PBEsol predicts that cubic rubidium calcium chloride (RbCaCl3) (No. 221) has an atomic volume of 30.1 Å³ per atom.

r²SCAN predicts that trigonal BaZnSbH (No. 156) has an atomic volume of 23.6 Å³ per atom.

r²SCAN predicts that cubic PtPdAl2 intermetallic (No. 225) has an atomic volume of 14.3 Å³ per atom.

MACE-MPA-0 (machine-learned potential) gives BaSrTiS4 (P21/m) an atomic volume of 28.2 Å³ per atom.

LDA gives rhombohedral hafnium sulfide (HfS2) (No. 166) (+1% uniaxial strain parallel to [0001]) an atomic volume of 21.6 Å³ per atom.

LDA gives RbNaMgO2 (C2/c) (at 5 GPa) an atomic volume of 14.2 Å³ per atom.

r²SCAN+rVV10 gives tetragonal niobium fluoride (NbF4) (No. 139) an atomic volume of 12.9 Å³ per atom.

PBEsol predicts that NbCu3 (I4/mmm) has an atomic volume of 12.9 Å³ per atom.

TM gives InAl2B2As5 (Imm2) an atomic volume of 19.3 Å³ per atom.

HSE06 predicts that tetragonal BaPtIn5 intermetallic (No. 123) has an atomic volume of 26.3 Å³ per atom.

PET-OMat-S (machine-learned potential) gives InAlSb2 (P3m1) (-2.25% biaxial strain in the (0001) plane) an atomic volume of 32.2 Å³ per atom.

r²SCAN predicts that monoclinic HgZn3TeS3 (No. 8) has an atomic volume of 23.2 Å³ per atom.

HSE12s predicts that W5Fe (P4/mmm) has an atomic volume of 15.4 Å³ per atom.

HSE06 predicts that trigonal thallium magnesium yttrium chloride (TlMgYCl6) (No. 149) has an atomic volume of 31.3 Å³ per atom.

PBEsol gives tetragonal dysprosium ruthenium phosphide (DyRu2P2) (No. 139) an atomic volume of 15.2 Å³ per atom.

PBEsol gives rhombohedral SrAu3 intermetallic (No. 166) an atomic volume of 23.4 Å³ per atom.